DFT results

| Crystal | Space group | System | Functional | Remark | Result | measured |
|---|---|---|---|---|---|---|
| ordered Mg0.5Cd0.5O | P4/mmm | - | DFT-PBE | - | K0 137 GPa | - |
| full-Heusler MnNi2Sb | - | (110) surface plane, 8.4 Å film | DFT (r2SCAN) | doubtful: it includes the strain energy of another functional's geometry | surface energy per unit area 0.96 J/m² | - |
| Nb2W2Se5Te3 | P3m1 | neutral Se vacancy (site 3 of 5), 36-atom cell, from the pure elements | PET-OMAD-S (machine-learned potential) | doubtful: it includes the strain energy of another functional's geometry | energy of formation 3.76 eV | - |
| Janus PtSSe | P3m1 | 2D slab, 2 layers | DFT (LDA) | doubtful | ionization potential 5.87 eV | - |
| MnNbP | Pnma | (010) surface plane, 7.1 Å film | RPBE | - | work function 4.18 eV | - |
| CoPtGe2 | Pmn21 | (100) surface, 5.4 Å film | DFT-PBE | - | surface energy per unit area 1.41 J/m² | - |
| PbZnSe2 | R3m | - | PET-MAD-S 1.6+D3(BJ) (machine-learned potential) | without LO-TO splitting | highest Γ-point phonon frequency 256 cm^-1 | - |
| Ge2Pd2Sr | I4/mmm | yttrium at the strontium position (Y_{Sr}), 1 in 5 | DFT-PBEsol | - | density of states within about 0.4 eV of the Fermi energy 0.543 states/eV per atom | - |
| CdMgO4Zn2 | Pm | - | DFT-PBE | doubtful | static relative permittivity 10.2 | - |
| rutile GeO2 | - | (100) surface plane, 6.6 Å film | HSE06@PBE | - | calculated minimum vertical band gap 4.172 eV | bulk GeO2 (rutile, P42/mnm): band gap = 4.68 eV |
| Co2GaAl | - | (110) film, about 8 Å thick, with Zn for the outermost Al | DFT-PBE | - | work function 4.77 eV | - |
| CInTi2 MAX phase | - | silver at the indium position (Ag_{In}), 12.5% Ag | DFT-PBEsol | - | density of states within about 0.4 eV of the Fermi energy 0.456 states/eV per atom | - |
| HfPtSi | Pnma | (110) surface, 10.0 Å film | DFT-PBE | - | work function 4.09 eV | - |
| Hf3TiN4 | Pmm2 | neutral Hf vacancy (site 1 of 3), 32-atom cell, from the pure elements | SevenNet-0 (machine-learned potential) | - | energy of formation 3.68 eV | - |
| CN3Nb2Ta2 | C2/m | (010) surface plane, 6.0 Å film | DFT-PBEsol | - | work function 4.08 eV | - |
| AlN | - | 2D slab | vdW-DF-cx | - | ionization potential 5.53 eV | - |
| HfO8Si2Zr | I-4m2 | neutral vacancy on the oxygen sublattice (V_{O}) (site 1 of 2), 36-atom cell, from the pure elements | DFT-PBEsol | doubtful: it includes the strain energy of another functional's geometry | energy of formation 5.88 eV | - |
| WC-type MoN | P-6m2 | (11-20) surface, 4.3 Å film | DFT (r2SCAN) | - | density of states within about 0.2 eV of the Fermi energy 0.720 states/eV per atom | - |
| Al2As5BIn2 | Cm | - | DFT (LDA) | - | electron effective mass m* 0.11 mₑ | - |
| O8Ti2VW | Cm | - | DFT-PBEsol | - | atomic volume 12.1 Å3/atom | - |
| ordered In0.5Al0.5Sb | P-4m2 | neutral vacancy on the aluminum sublattice (V_{Al}), 32-atom cell, from the pure elements | DFT (r2SCAN) | - | energy of formation 2.95 eV | - |
| Al2As5Ga2In | Imm2 | iron at the gallium position (Fe_{Ga}) (site 2 of 2), 1 in 6 | revTPSS | doubtful: the moment doesn't fit the electron count, so bands are partly filled on this k-mesh | net μ_spin per cell 4.875 μB; maximum local spin moment 3.390 μB | - |
| Ni3Ga4 | C2/m | (001) surface, 4.6 Å film | DFT-PBEsol | - | work function 4.53 eV | - |
| ε-FeSi-type NiSi | - | neutral interstitial carbon atom (C_{i}), 32-atom cell | DFT (LDA) | - | density of states within about 0.4 eV of the Fermi energy 0.343 states/eV per atom | - |
| CoTi | Pm-3m | - | DFT-PBEsol | doubtful | magnetic moment per atom 0.28 μB/atom | - |
| In2Pt | Fm-3m | aluminum at the indium position (Al_{In}), 1 in 16 | DFT (r2SCAN) | - | energy of substitution -0.25 eV | - |
| gray As | - | (11-20) surface plane, 17.1 Å film | vdW-DF2 | doubtful: it includes the strain energy of another functional's geometry | surface energy per unit area 0.64 J/m² | - |
| ordered Sn0.75Ge0.25O2 | Pmmm | neutral vacancy on the oxygen sublattice (V_{O}) (site 4 of 4), 24-atom cell, from the pure elements | r2SCAN+rVV10 | doubtful: it includes the strain energy of another functional's geometry | energy of formation 4.62 eV | - |
| CuInSe2 | Pmn21 | - | hybrid DFT (HSE06) | - | calculated energy band gap 0.00 eV | CuInSe2 (chalcopyrite, I-42d): band gap = 1.04 eV |
| ordered Ga0.5Al0.5N | P3m1 | oxygen at the nitrogen position (O_{N}) (next to 4 Al), 6.25% O | DFT-PBEsol | - | lattice constant a 3.157 Å; c 10.23 Å; ⟨d⟩ from the doped site to its 4 NNs 1.969 Å; ΔV/V (per-atom volumes) 1.114 % | - |
| FeB-type TiSi | Pnma | (010) surface, 5.4 Å film | DFT (LDA) | - | density of states at the Fermi level 0.561 states/eV per atom | - |
| HfTiS2Se2 | - | sheet, under -1.6% of biaxial strain in its plane | revTPSS | - | work function 5.43 eV | - |